Relaxed structures from a DFT study of Ga on Si's site next to P on Si's site in SiO2 (P3221)

They can include metastable forms, forms that only their symmetry keeps from distorting, and reference structures, such as a clean host or a free molecule. Many lattices were held, and may come from another functional. Learned potentials proposed many of the starting structures, and made any amorphous part.

A supercell with the defect (1 Ga, 96 O, 1 P and 46 Si atoms, charge +1, net moment 1 μB), relaxed in HSE06:
144
Lattice="-12.2981 4.2602 0 -2.4596 -12.7805 0 7.3788 4.2602 10.8321" pbc="T T T"
Si -6.083 -1.978 0.005
Si -1.163 -1.996 0.01
Si -8.534 2.244 0.024
P -13.473 -6.347 0.065
Si -3.613 -6.075 0.093
O -4.585 -10.348 0.601
O -7.108 -5.993 0.646
O -9.53 -1.723 0.649
O -12.077 -6.169 0.663
O -2.137 -5.964 0.662
O -4.629 -1.735 0.652
O -12.002 2.51 0.651
O -7.075 2.481 0.656
O -9.576 -6.792 1.084
O -4.601 1.737 1.133
O -2.127 -11.138 1.155
O -4.635 -6.684 1.159
O -11.992 -2.473 1.153
O -7.082 -2.5 1.16
O -2.172 -2.484 1.173
O -9.545 1.751 1.178
Si -3.629 -10.817 1.801
Si -10.974 -6.596 1.825
Si -6.121 -6.485 1.813
Si -1.127 -6.491 1.829
Si -8.534 -2.241 1.809
Si -3.629 -2.238 1.814
Si -11.003 1.998 1.814
Si -6.049 1.984 1.803
O -6.586 -7.89 2.419
O -1.677 -7.873 2.438
O -9.072 -3.625 2.437
O -4.162 -3.625 2.443
O -11.484 -7.956 2.483
O 0.769 -3.637 2.459
O -6.568 0.618 2.48
O -1.644 0.594 2.47
O -3.494 -9.657 2.895
O -10.943 -5.405 2.891
O -5.967 3.118 2.949
O -6.024 -5.38 2.972
O -1.093 -5.384 2.993
O -8.459 -1.126 2.971
O -3.548 -1.132 2.986
O 1.357 -1.139 2.974
Si -7.508 -8.514 3.596
Si -2.605 -8.507 3.599
Si -10.022 -4.261 3.573
Si -0.143 -4.251 3.638
Si -5.083 -4.24 3.621
Si -7.523 0.005 3.631
Si -2.601 -0.006 3.637
Si -10 4.24 3.641
O -8.449 -7.373 4.233
O -3.568 -7.391 4.245
O -11.012 -3.153 4.19
O 1.376 1.158 4.235
O -6.029 -3.124 4.283
O -1.069 -3.118 4.305
O -8.455 1.152 4.276
O -3.513 1.166 4.251
O -9.107 -4.899 4.736
O -4.077 3.678 4.737
O -1.681 -9.135 4.755
O -4.128 -4.878 4.752
O 0.804 -4.896 4.771
O -6.614 -0.629 4.803
O -1.668 -0.62 4.798
O -9.084 3.638 4.813
Si -8.556 -6.258 5.4
Si -3.628 -6.262 5.405
Si 1.283 -6.31 5.374
Si -6.103 -2.008 5.45
Si -8.513 2.269 5.44
Si -3.57 2.302 5.399
Si 1.311 2.273 5.407
Si -1.143 -1.993 5.458
O -9.528 -1.898 5.961
O -2.105 2.534 6.025
O 2.772 2.528 6.031
O -7.048 2.555 6.04
O -7.109 -5.98 6.057
O -2.172 -6.034 6.052
O -4.633 -1.777 6.069
O 0.315 -1.743 6.102
O 0.288 -6.788 6.551
O -4.646 -6.723 6.57
O -7.086 -2.511 6.633
O -2.161 -2.481 6.615
O 2.799 -2.487 6.626
O -4.57 1.846 6.572
O 0.326 1.771 6.583
O -7.092 5.997 6.556
Si -6.102 -6.483 7.212
Si -1.159 -6.533 7.206
Si -8.604 -2.394 7.189
Si 1.328 -2.263 7.246
Si -3.622 -2.226 7.237
Si -6.042 2.039 7.199
Si -1.137 2.021 7.21
Si 3.748 1.979 7.194
O -9.107 -3.827 7.749
O -6.522 0.637 7.789
O -1.678 0.641 7.842
O 3.182 0.587 7.782
O -1.683 -7.904 7.865
O 0.82 -3.661 7.857
O -4.146 -3.582 7.941
O -4.153 4.924 7.87
O 3.596 -5.637 8.424
O -6.025 -5.355 8.381
O -1.071 -5.411 8.365
O -3.578 -1.09 8.381
O 3.798 3.019 8.427
O -6.01 3.14 8.386
O -1.09 3.125 8.386
O 1.387 -1.179 8.45
Si 2.292 -8.592 8.994
Si -0.119 -4.286 9.009
Ga -7.554 -0.165 8.953
Si -2.61 0.034 9.008
Si 2.286 0.037 8.997
Si -5.074 4.281 9.028
Si -0.16 4.271 9.029
Si -5.056 -4.276 9.054
O 1.374 -7.425 9.625
O -1.047 -3.137 9.653
O 3.687 -3.027 9.744
O -3.532 1.165 9.682
O 1.366 1.168 9.664
O -6.022 5.398 9.691
O -1.098 5.419 9.665
O -6.033 -3.128 9.764
O -4.156 -4.878 10.236
O 0.821 -4.91 10.168
O -1.681 -0.627 10.152
O 3.3 -0.501 10.164
O 5.71 3.643 10.178
O -4.124 3.67 10.181
O 0.768 3.662 10.201
O -6.561 -0.75 10.385
Si 1.319 -6.311 10.787
Si -1.16 -2.005 10.788
Si -3.6 2.296 10.83
